Calculated properties

Formula  Symmetry  Case  Theory  Remark  Result
amorphous InGaZnO4  -  H that isn't a hydroxyl's at interstitial H (charge 0; with a neutral H atom or a hole on O)  LAK on r2SCAN geometries  a learned potential made the glass; such forms are almost never the stable ones; some sites aren't minima in HSE06; most sites ionize in HSE06  isotropic part of the hydrogen-1 hyperfine tensor averaged over 17 sites 856 MHz; lowest ¹H Fermi contact hyperfine coupling among 17 sites 378 MHz; maximum isotropic hfc constant for ¹H (17 sites) 1131 MHz; SD (1σ) of ¹H a_iso over 17 sites 238 MHz; isotropic ¹H hyperfine coupling (mean over the 4 sites where it's bonded to 1 In and 1 Zn) 616 MHz; isotropic ¹H hyperfine coupling (mean over the 9 sites where it's bonded to 1 Zn) 1034 MHz
bare Cu(111)  -  full inhibitor layer of 1,3-diisopropylimidazol-2-ylidene (bound by IiPr → IiPr*), 1.48 nm² cell, 1.3 molecules per nm²  RPBE//r2SCAN+rVV10  r2SCAN+rVV10 missed its lab check on layers' densities and losses  mean reaction energy per molecule -0.12 eV; reaction energy of re-inserting the least stable molecule into the layer 0.10 eV
AlMe3 adsorbed on amorphous Al2O3 with 7.2 F per nm²  -  coverage 0.90 per nm², intact  rev-vdW-DF2//r2SCAN+rVV10  not checked against measurements; partly dissociated, with a bond stretched by over 18%; one small patch, and a learned potential made the glass; counts from the monomer, though the vapour can be largely dimers; the surface is metastable, as it has a lower form; at best metastable, as a reacted form is lower in r2SCAN+rVV10; a bond of the surface opens  adsorption energy E_ads (negative = exothermic) -1.33 eV
CH₃NH(ads) → CH₃(ads) + NH(ads) on NiSi₂(111) with Si termination  -  -  rev-vdW-DF2  not checked against measurements  surface reaction energy ΔE, each adsorbate in its own cell 0.09 eV
*CH₃CHCH₂ → *CH₃CHCH + *H over Ir(111)  -  -  RPBE//rev-vdW-DF2  not checked against measurements  surface reaction energy ΔE, each adsorbate in its own cell -0.13 eV
hydrolysis of the B–F bond in [B(OH)F₂–F]⁻ by H2O in aqueous solution  -  3 further explicit waters, in pure water, dissociative path  ωB97M-V/C-PCM//B3LYP-D4  this method missed its lab check; rough, as its top isn't a saddle  overall free-energy barrier ΔG‡ (25 °C, largest climb from the reactants or any earlier minimum) 95.3 kJ/mol; log10 of the per-bond transition state theory rate in s⁻¹ at 25 °C in pure H2O -3.9
non-crystalline Ga₂O₃  -  O atom (bonded to 3 Ga; 3.18 Å from the defect) at an O vacancy (charge 0; the missing O was bonded to 3 Ga; nearest metals Ga at 1.7 Å, Ga at 1.9 Å, Ga at 3.1 Å, Ga at 3.2 Å and Ga at 3.7 Å)  r²SCAN  not checked against measurements; a learned potential made the glass; includes a lasting rearrangement of the glass; with the core hole its sign may differ  initial-state O 1s binding energy relative to the average for oxygen in the defect-free film 0.35 eV; O 1s binding energy shift in the initial-state approximation, relative to the same atom without the defect 0.16 eV
bond-breaking step HCOOH* → CHOH* + O* on oxygen-precovered molybdenum (110), 10.7 O nm⁻²  -  1.12 nm² cell  harmonic transition-state theory on RPBE//rev-vdW-DF2  the layer has a lower arrangement that the search missed; the barrier may be far too high, as the path may not begin at the reactant's lowest pose; counts from the reactant's rearranged layer; the top may be too high, as its layer is in a higher form than the reactant's  300 °C reverse rate constant per site at unit coverages, log10(k/s⁻¹) -6.3
single gas-phase pair of neutral As and I atoms  -  lowest electronic state found, the interaction energy over the bare nuclei's repulsion  scalar-relativistic r2SCAN  not checked against measurements  screening function of the repulsive pair potential at 1.3 Å 0.00310; screening function of the repulsive pair potential at 1.4 Å 0.00223; screening function of the repulsive pair potential at 1.5 Å 0.00157; screening function of the repulsive pair potential at 1.6 Å 0.00106; screening function of the repulsive pair potential at 1.8 Å 0.000392; screening function of the repulsive pair potential at 2 Å 2.78e-05
cubic diamond (C)  -  F_C, charge +2, spin 1/2, about C3v symmetry, nucleus: C with 3 C at 1.47 to 1.48 Å, with the most spin, mean of 3 alike  HSE  -  ¹³C hyperfine tensor eigenvalue with the smallest absolute value 16.6 MHz; principal ¹³C hyperfine coupling constant of intermediate magnitude 16.8 MHz; ¹³C hyperfine principal value Azz (largest in magnitude) 104 MHz; part of the ¹³C hyperfine constant a_iso due to core-electron spin polarization -34.6 MHz
Si₃Ge (space group P-4m2) with substitutional P occupying 0.694% of the Si sublattice (2.5×10²⁰ atoms/cm³)  -  ordered alloy, periodic array of neutral dopants, site beside 4 Si, at the undoped r2SCAN lattice, site symmetry -42m, no spin-orbit coupling  r²SCAN  the same calculation in HSE06 missed its lab check; another form is close in energy, and other methods may prefer it  m*_opt ∥ c (undoped host, rigid bands, same n) 0.328 m0; optical mass tensor component normal to c for undoped host bands rigidly filled to the same electron density 0.521 m0
W  Im3̄m  isolated 1.19 nm thick (111) slab, 13 atomic layers, 300 K, current along [1-21]  PBEsol on rescaled r2SCAN geometries  not checked against measurements  ballistic electrical conductance per unit width with a rigid -0.2 eV shift of the Fermi level 8.98 G₀/nm; ballistic electrical conductance per unit width with a rigid -0.1 eV shift of the Fermi level 7.27 G₀/nm; ballistic electrical conductance per unit width with a rigid +0.1 eV shift of the Fermi level 7.08 G₀/nm; ballistic electrical conductance per unit width with a rigid +0.2 eV shift of the Fermi level 5.90 G₀/nm
the gas-phase reaction Pt(iPrCp)2 → Pt(iPrCp) + iPrCp  -  -  CCSD(T)//PBE0-D3(BJ)  not checked against measurements  enthalpy of bond dissociation at 298 K 350.4 kJ/mol
gas-phase reaction IrCl4 → IrCl3 + Cl  -  -  PBE0-D3(BJ)  not checked against measurements; a ground state's spin is unsure  enthalpy of bond dissociation at 298 K 237.3 kJ/mol; ΔS(298 K, 1 bar) for the reaction 140 J/(mol K)
monoclinic (P21/c) ZrO2 with Al on 6.25% of the cation sites and compensating vacancies on 1.56% of the O sites  -  clamped to the polar phase's (001) plane at 0% biaxial strain, in its own lowest orientation, one quasi-random Zr30Al2O63 cell  GGA-PBEsol  not checked against measurements  mean strain-clamped static permittivity, electronic plus ionic 20.0; out-of-plane static permittivity at fixed strain, long axis along the film normal and twofold axis in plane 16.9; average high-frequency dielectric constant ε∞ 5.19; smallest principal component of the clamped static dielectric tensor 16.6; intermediate principal component of the static permittivity tensor (clamped) 21.3; largest principal static εr at constant strain 22.2
single gas-phase pair of neutral As and Sb atoms  -  lowest electronic state found  scalar-relativistic r2SCAN  -  energy spacing of the two most stable electronic configurations identified at an interatomic distance of 0.8 Å 0.44 eV; energy spacing of the two most stable electronic configurations identified at an interatomic distance of 0.9 Å 0.84 eV